Calculated properties

At the r2SCAN+rVV10 level, a (301)-oriented surface of Ba4GeTe2 (I-42d) shows a surface energy σ of 0.62 J/m².
At the r2SCAN level, the (110) surface of CoNi3Si8 (Pm-3m) (no spin) shows a surface energy σ of 1.51 J/m².